According to AM05, K2ScInI4Br2 [No. 2] (remark: doubtful: it includes the strain energy of another functional's geometry) has a heat of formation of -1.34 eV/atom.
According to PET-OMAD-S (machine-learned potential), ordered Ga0.8In0.2As [No. 119] has a bulk modulus of 61 GPa.
According to v2-sregTM, Rh2PdAuNi4Ge4 [No. 107] (under biaxial strain of +1.6% in the (001) plane) has an average DOS within approximately ±0.4 eV of the Fermi level of 0.346 states/eV per atom.
At the r²SCAN level, SnZn3SSe3 [Pmm2] (remark: without LO-TO splitting) shows a maximum zone-center phonon frequency (no LO-TO splitting) of 290 cm^-1.